Simulation summary

At the DFT-PBEsol level, the (11-20) surface of BaZrO3 in R-3c (8.9 Å film) shows an electron affinity (EA) of 2.3 eV.
According to DFT-r2SCAN, the La3NPBi(010) surface in P2_1/m, No. 11 (6.5-Å-thick slab) has an electron affinity (EA) of 2.2 eV.
At the DFT-PBEsol level, the (100) surface of SrIn2I4 in C2/m (12.2 Å film) shows an electron affinity (EA) of 3.3 eV.
According to DFT-PBEsol, the InGaPSb(010) surface in Cm, No. 8 (8.5-Å-thick slab) has an electron affinity (EA) of 4.0 eV.
At the DFT (LDA) level, the In3P2As(010) surface in Cc, No. 9 (6.3-Å-thick slab) shows an electron affinity (EA) of 4.7 eV.
At the SCAN level, the AcLaS4(010) surface in Cm, No. 8 (7.7-Å-thick slab) shows an electron affinity (EA) of 2.7 eV.
According to DFT-r2SCAN, the AuSn4Sb3(110) surface in Pmn2_1, No. 31 (12.0-Å-thick slab) has an electron affinity (EA) of 4.3 eV.
At the DFT-HSE06 level, the Rb2H2Te(010) surface in C2/c, No. 15 (11.8-Å-thick slab) shows an electron affinity (EA) of 1.0 eV.
At the DFT (LDA) level, a two-dimensional (2D) nanosheet of rhombohedral CrCl3 (layer number N = 1) shows an electron affinity (EA) of 5.1 eV.
According to HSE12, the CaAgSb(010) surface in Pnma, No. 62 (9.1-Å-thick slab) has an electron affinity (EA) of 2.9 eV.
At the DFT-HSE06 level, a sheet of PbFI in P4/nmm (1 layer) shows an electron affinity (EA) of 4.0 eV.
At the vdW-DF-cx level, the NiGeO3(0001) surface in R-3, No. 148 (9.1-Å-thick slab) shows an electron affinity (EA) of 4.5 eV.
According to r2SCAN+SOC, a two-dimensional (2D) nanosheet of ZrSnS4 in Cm, No. 8 (layer number N = 1) has an electron affinity (EA) of 6.2 eV.
According to TPSS, the BaSrZr2O6(100) surface in I-42m, No. 121 (8.7-Å-thick slab) has an electron affinity (EA) of 2.0 eV.
At the DFT (LDA) level, the Rb2CaZn2Se4(010) surface in C2/m, No. 12 (4.1-Å-thick slab) shows an electron affinity (EA) of 2.5 eV.
At the vdW-DF3-opt2 level, the (100) surface of GeTe in P4/m (11.1 Å film) shows an electron affinity (EA) of 4.3 eV. In the lab, GeTe (R3m) shows an electron affinity of 4.2 eV (2e+20 carriers per cm³, from Al-Al2O3-GeTe junction, tunnelling).
According to DFT (LDA), a film, in (110) orientation, of CdO (thickness ≈ 11 Å, Mg substituted for the outermost Cd) has an electron affinity (EA) of 4.5 eV.
According to DFT-r2SCAN, the InGa5N6(100) surface in C2, No. 5 (9.7-Å-thick slab) has an electron affinity (EA) of 4.5 eV.
According to TASK, the (010) surface of K2PbSeTe in P21/m (6.8 Å film) has an electron affinity (EA) of 0.9 eV.
At the rVV10 level, a two-dimensional (2D) nanosheet of Hf3TiS8 in R-3m, No. 166 (layer number N = 1) shows an electron affinity (EA) of 5.6 eV.
According to rev-vdW-DF2, a two-dimensional (2D) nanosheet of SrGe2I6 in C2/m, No. 12 (layer number N = 1) has an electron affinity (EA) of 3.9 eV.
According to DFT-PBEsol, the Rb2PdF6(111) surface in Fm-3m, No. 225 (4.9-Å-thick slab) has an electron affinity (EA) of 4.4 eV.
According to DFT-PBEsol, the (010) surface of sanguite (KCuCl3) in P21/c (13.7 Å film) (remark: not the ground state) has an electron affinity (EA) of 5.0 eV.
According to WC, the Lu2Te3(100) surface in Fddd, No. 70 (8.4-Å-thick slab) has an electron affinity (EA) of 3.9 eV.